DFT-HSE06 run on tetragonal CoFe₃ (space group P4/nmm, no. 129), (100)-oriented surface, slab thickness = 4.2 Å finished: net magnetic moment μ = 2.8 μB per atom
r²SCAN+rVV10 run on orthorhombic NiPd₂ (space group Immm, no. 71), (001)-oriented surface, slab thickness = 12.2 Å finished: net magnetic moment μ = 0.6 μB per atom
r²SCAN+rVV10 run on FeSeF (space group P3m1) finished: net magnetic moment μ = 1.2 μB per atom
DFT (LDA) run on Ti3Te4, (110) film, about 7 Å thick, with Se for the outermost Te finished: net magnetic moment μ = 0.0 μB per atom
DFT-PBEsol run on tetragonal Co₃Fe₄ (space group I4/mmm, no. 139), (100)-oriented surface, slab thickness = 4.2 Å finished: net magnetic moment μ = 2.4 μB per atom
DFT-HSE06 run on tetragonal In₂LaNi₉ (space group P4/mbm, no. 127), (100)-oriented surface, slab thickness = 8.2 Å finished: net magnetic moment μ = 0.6 μB per atom
r²SCAN+D3(BJ) run on orthorhombic vanadium diselenide (space group Cmcm, no. 63) finished: net magnetic moment μ = 0.3 μB per atom
DFT-r2SCAN run on tetragonal Co₃Zn (space group P4/mmm, no. 123), (110)-oriented surface, slab thickness = 3.6 Å finished: net magnetic moment μ = 1.4 μB per atom
DFT-PBEsol run on tetragonal ClKMoO₅P (space group P4/nmm, no. 129) finished: net magnetic moment μ = 0.1 μB per atom
DFT-PBEsol run on orthorhombic AlCo₃Mn₂ (space group Cmmm, no. 65), (100)-oriented surface, slab thickness = 7.9 Å finished: net magnetic moment μ = 1.4 μB per atom
OFR2 run on orthorhombic CoCu₃Ni₃ (space group Imm2, no. 44) finished: net magnetic moment μ = 0.4 μB per atom
DFT-PBEsol run on orthorhombic europium(II) hydride (space group Pnma, no. 62), (001)-oriented surface, slab thickness = 6.9 Å finished: net magnetic moment μ = 2.3 μB per atom
HSE12s run on monoclinic Bi₂FeO₆Sn (space group P2₁/c, no. 14), (010)-oriented surface, slab thickness = 9.0 Å finished: net magnetic moment μ = 0.4 μB per atom
DFT-PBEsol run on tetragonal Cl₂Co₂O₄Sr₃ (space group I4/mmm, no. 139) finished: net magnetic moment μ = 0.4 μB per atom
DFT-HSE06 run on tetragonal GeMnPr (space group P4/nmm, no. 129) finished: net magnetic moment μ = 2.2 μB per atom
HISS run on TaMnCo2 (space group Fm-3m) finished: net magnetic moment μ = 1.5 μB per atom
DFT-HSE06 run on trigonal Co₄MoNb (space group P3̄m1, no. 164), (101̄0)-oriented surface, slab thickness = 12.1 Å (remark: doubtful) finished: net magnetic moment μ = 1.3 μB per atom
TM run on SmOBr (space group P4/nmm) finished: net magnetic moment μ = 1.7 μB per atom
DFT (LDA) run on Co₂Fe₂Pd, thin (101)-oriented layer, ~11 Å thick, indexed on the ordered crystal's axes finished: net magnetic moment μ = 1.8 μB per atom
DFT-r2SCAN run on tetragonal BrC₂CsN₂Ni (space group I4/mmm, no. 139) finished: net magnetic moment μ = 0.1 μB per atom
DFT-r2SCAN run on triclinic Co₂Ir₃Mo (space group P1̄, no. 2) finished: net magnetic moment μ = 0.5 μB per atom
DFT-HSE06 run on monoclinic Cu₃Ni₇ (space group C2/m, no. 12) finished: net magnetic moment μ = 0.6 μB per atom; vs lab value: Cu0.3Ni0.7 (alloy): saturation moment per atom 0.17 μB (150 K, 23.4 nm thick film, at 4.5 kOe, polarized neutron reflectometry)
HSE12s run on Cr2TeO6, (001) film, about 9 Å thick, with S for the outermost O finished: net magnetic moment μ = 0.4 μB per atom
optB88-vdW run on Co₃Fe₂, thin (0001)-oriented layer, parent-cubic {111} orientation, thickness of about 8 Å, with replacement of the outermost cobalt by nickel finished: net magnetic moment μ = 1.9 μB per atom